First-principles data

formula & space group & theory & K$_{0}$ [GPa] \\
\hline
Sc2ZnIn & Fm-3m & r²SCAN & 77 \\